Computed values

Compound & Space group & Case & Theory & Remark & Net moment [μB/atom] \\
\hline
trigonal Cl$_6$CsMnY & P312, no. 149 & - & PBEsol+SOC & - & 0.56 \\
monoclinic Ag$_2$Li$_2$MoO$_4$ & C2/m, no. 12 & lattice parameters set to Na$_2$Li$_2$MoO$_4$ values & r²SCAN & - & 0.10 \\
hexagonal MnNiSn & P6$_3$/mmc, no. 194 & lattice parameters set to MnNiGe values & r2SCAN-L & - & 0.91 \\
tetragonal FeSc$_2$Si$_2$ & P4/mbm, no. 127 & lattice parameters set to FeTi$_2$Si$_2$ values & OFR2 & - & 0.13 \\
cubic Co$_3$CuO & Pm$\bar{3}$m, no. 221 & - & PBEsol+SOC & - & 0.77 \\
hexagonal manganese telluride & P6$_3$/mmc, no. 194 & (0001)-plane biaxial strain: +2% & HSE & - & 0.00 \\
tetragonal FeHf$_3$Rh$_2$ & P4/mmm, no. 123 & (001)-plane biaxial strain: +1.2% & r²SCAN & doubtful & 0.17 \\
trigonal Fe$_3$Mn$_8$Nb & P3m1, no. 156 & - & r²SCAN & doubtful: it relaxed to a cell whose proportions differ from the given one's by over 8% & 1.66 \\
tetragonal N$_4$NbV$_2$Zr & P4/mmm, no. 123 & - & GGA-PBEsol & - & 0.12 \\
tetragonal Al$_8$Fe$_4$U & I4/mmm, no. 139 & - & r²SCAN & doubtful: the cell isn't fully relaxed & 0.34 \\
rhombohedral Co$_3$Ni & R$\bar{3}$m, no. 166 & (0001)-plane biaxial strain: +1.5% & LDA & - & 1.33 \\
tetragonal CoPt$_3$Si$_4$Y$_2$ & P$\bar{4}$m2, no. 115 & - & r²SCAN & - & 0.10 \\
orthorhombic CoFe$_2$MnNi & Fmm2, no. 42 & - & HSE12s & - & 2.48 \\
monoclinic As$_2$BaO$_8$V & C2/m, no. 12 & - & MVS & doubtful: the result may have an error that comes from the set-up or the analysis & 0.08 \\
monoclinic Cl$_6$Cu$_2$Mg & C2/m, no. 12 & - & r²SCAN & - & 0.22 \\
monoclinic Au$_8$Fe$_3$ & C2/m, no. 12 & AFM, alternating (010) planes & mBEEF & - & 0.00 \\